Compound; Space group; Case; Method; Remark; Result
cubic AlAs4In3; P-43m, No. 215; Rh substitutional on In (Rh_In), ordered alloy; HSE06 hybrid DFT; -; "zero-phonon line energy E_ZPL for capture of an electron by the defect with charge +1 0.73 eV; Franck–Condon relaxation energy on electron trapping by the +1 charge state 0.20 eV; average phonon energy ⟨ħω⟩ for electron trapping at a defect of charge +1 23 meV; Huang–Rhys factor (lower bound) for electron capture in the +1 charge state 8.6; classical barrier for nonradiative electron capture in the +1 charge state 0.36 eV; PL band maximum ħω_max for radiative capture of a CBM electron in charge state +1 0.53 eV"
reactant complex of the gas-phase ligand exchange Nb(N(CH3)2)5 + AlH(CH3)2 → NbH(N(CH3)2)4 + Al(N(CH3)2)(CH3)2; -; spin singlet; r2SCAN-D4//ωB97X-D3(BJ); not checked against measurements; relative enthalpy at 298 K (vs. separated reactants) -81.8 kJ mol⁻¹
the gas-phase reaction TaCl4(NHMe) → TaHCl4 + HN=CH2; -; -; transition-state theory on ωB97M-V//PBE0-D3(BJ); "not checked against measurements; the saddle lies below the separated products"; log10[k∞(400 °C)/s⁻¹] -1.2
Hf at the Σ3 (111)[1-10] symmetric tilt grain boundary in bcc Mo; -; substituting for Mo 3.8 Å from the boundary plane, one solute atom per 0.69 nm²; r2SCAN meta-GGA; this method missed its lab check; ΔE_seg (bulk Mo substitutional reference, negative = exothermic segregation) 0.21 eV
OH-terminated α-cristobalite SiO2(101) with 4.9 single Si-OH groups per nm²; -; "band of the rock of CH3 bonded to Si (the 3rd highest in wavenumber of 3 such; one mode per cell) at the reacting site before the step O-SiMe3* + [AlMe2(OiPr)]2 → O-Al2Me3(OiPr)2* + SiMe4 (earlier: SiMe3(NMe2) binds at O-H and loses NMe2 as HNMe2), A_cell = 1.6 nm²"; r2SCAN+rVV10; "such values missed their lab check in r2SCAN+rVV10; less sure, as it couples to atoms that were held"; "harmonic vibrational wavenumber ν̃ 665 cm^-1; ω_harm (D in place of H) 501 cm^-1"
hydroxylated monoclinic HfO2(001), with 7.6 bridging OH per nm²; -; "F atom (bonded to Hf of the surface; accepting an H bond from O) of reacted XeF2 (split into Xe (with no bond to the surface) and 2 × F (on Hf)), coverage 0.95 per nm²"; r2SCAN ΔSCF on r2SCAN+rVV10 geometries; "not checked against measurements; other products may be lower"; "F 1s core-level shift (CLS) from the line of F bound to Xe in gas-phase XeF2 -2.90 eV; F 1s binding-energy shift excluding final-state relaxation, relative to F bound to Xe in gaseous XeF2 -1.92 eV; screening contribution to the F 1s binding energy shift with respect to F bound to Xe in gaseous XeF2 -0.98 eV"
a-LaAlO3; -; reaction Al-O + H2 → Al-H + H-O of one molecule with one Al-O bond, for cleavage of one typical Al–O bond of length 1.78 Å, Al center bound to 4 O, departing O bound to 2 Al and 1 La, angles at O of 114° and 122° to the bond; transition-state theory on r2SCAN+rVV10; "not checked against measurements; a learned potential made the glass; other bonds change too; the search is unsure in glasses with a metal; includes the molecule's move from another atom, where it may react more easily; no tunnelling or back reaction"; "log10 of the rate constant in s⁻¹ from the pre-reaction complex at 400 °C -2.7; log10 of the rate constant in s⁻¹ from the pre-reaction complex at 900 °C 3.6"
transition state of the gas-phase protolysis MoCp2Cl2 + CH3OH → Mo(CH3O)CpCl2 + CpH; -; triplet pathway; ωB97X-D3(BJ); -; "incipient H–C bond distance 1.34 Å; H–C Mayer bond order (forming bond) 0.53"
Ir(111) with fcc-site O at one-quarter-monolayer coverage in a (2×2) arrangement; -; "band of the rock of CH3 bonded to C (mixed with the C-C stretch of CH3 bonded to C; one mode per cell) at the reacting site after the step Ru(EtCp)2 → C14H17Ru* + H* (Ru(EtCp)2 dissociates at a C-H bond of an ethyl's CH3), A_cell = 1.0 nm²"; DFT (PBEsol); "not checked against measurements; the product may have lower forms"; IR band intensity per simulation cell (electric field along the surface normal) 0.0 km/mol
Si(100)-(2×1), with one F on each dimer atom; -; "etch step F(g) → F (on the site's own Sn), with none of the surface's bonds parted (the first reaction of F• near the Sn-Si back bond of (*Si)2SnF2; once the site has reacted with 1 F2; Sn in place of the reacting Si atom), 1.18 nm² cell"; r2SCAN+rVV10; "this method missed its lab check on barriers; a barrierless path may exist; another bond may react more easily; its electronic state is in doubt; semilocal DFT tends to lower or remove radicals' barriers; the etchant has already bound at the start; the saddle may be that of another motion"; "ΔE‡ relative to the initial state 0.07 eV; apparent activation barrier relative to the separated reactants -3.09 eV"
gaseous Si(OEt); -; name: ethoxosilicon; G0W0@ωB97X-D3(BJ)//ωB97X-D3(BJ); not checked against measurements; "binding energy of occupied level 13, counted from the highest, with levels of like energy grouped 24.6 eV; binding energy of occupied level 14, counted from the highest, with levels of like energy grouped 31.4 eV"
rutile titania; -; H-vacancy pair (H_i–Va_O), charge +1, atom: Ti with 5 O at 1.87 to 1.94 Å and 1 H at 2.11 Å, 2.1 Å from the defect; r2SCAN meta-GGA; the H fills the vacancy; "net Bader charge on Ti in the ground state 2.28 e; defect-induced change in the Bader charge on titanium -0.06 e"
wurtzite aluminum nitride; -; Mo substitutional on Al (Mo_Al), charge +2, spin 1/2, about Cs symmetry, nucleus: N with 1 Mo at 1.91 Å and 3 Al at 1.94 to 1.97 Å, 1.91 Å from the atom with the most spin, mean of 2 alike; PBEsol on HSE06 geometries; -; "¹⁴N isotropic hyperfine coupling constant -1.68 MHz; axial part b of the ¹⁴N hyperfine interaction (A∥ = a_iso + 2b) 2.79 MHz; ¹⁴N NQCC -0.66 MHz; net spin within the atom's Voronoi cell 0.053 electrons"
surface-hydroxylated α-Al2O3(0001) with bridge-bonded OH at an areal density of 15.3 nm⁻²; -; "band of the bend of OH bonded to two Al (mixed with the bend of OH bonded to two Al and Hf; the highest in wavenumber of 3 such; one mode per cell) at the reacting site before the step O-H* + (O)2HfCl2* → (O)3HfCl* + HCl (earlier: HfCl4 binds at O-H and loses Cl as HCl, then the grafted group loses Cl as HCl to another O-H), A_cell = 1.4 nm²"; DFT (PBEsol); "not checked against measurements; rough, from few k-points"; IR intensity per cell summed over both in-plane directions 22 km/mol
water attack on cluster-modeled SiCN (SiF3-NHSi(CH3)3) with Si-N bond rupture in aqueous solution; -; +3 explicit H2O, pure H2O, associative; PBE0-D3(BJ)/SMD//B3LYP-D4; "this method missed its lab check; the change with temperature is unreliable; rough, as its top isn't a saddle; ωB97M-V's Si-N barriers are far below those from measured etch rates"; "log10 of the Eyring rate constant per bond (s⁻¹) in pure water at 80 °C 7.0; log10 of the Eyring rate constant per bond (s⁻¹) in pure water at 160 °C 6.6"
dissociation of adsorbed NH3 into NH2* and H* on Al-terminated ZrAl3(110) (D0₂₃ structure); -; -; r2SCAN+rVV10//rev-vdW-DF2; the same calculation in rev-vdW-DF2 missed its lab check; "transition-state energy relative to the adsorbed reactant 1.16 eV; transition-state energy relative to the gas-phase reactant 0.13 eV"